We ran DFT (r2SCAN) on an O atom (bonded to 2 In and 1 Zn; 3.81 Å from the defect) at interstitial H (charge +1; as a hydroxyl; nearest metals Zn at 2.6 Å, Ga at 2.6 Å, Zn at 2.7 Å, In at 2.8 Å and In at 3.2 Å) in amorphous InGaZnO<sub>4</sub> generated with a cooling rate of 3 K/ps (remark: not checked against measurements; a learned potential made the glass; includes a lasting rearrangement of the glass; without the cell's charged background, about 0.2 eV higher per unit of positive charge; with the core hole its sign may differ) and found that its O 1s XPS binding energy shift (initial-state approximation) referenced to the mean of all O sites in the defect-free film is -0.42 eV and its O 1s binding energy shift in the initial-state approximation, relative to the same atom without the defect is -0.01 eV. When interstitial Ni in BN (F-43m) (neutral, 1e20 defects/cm³) is calculated with r2SCAN + T-matrix and Boltzmann transport (remark: this method missed its lab check; rough, as a distortion around the defect is nearly unstable), the k<sub>L</sub> (T = 200 K) is 182 W/m·K, the k<sub>L</sub> (T = 400 K) is 190 W/m·K and the k<sub>L</sub> (T = 600 K) is 183 W/m·K.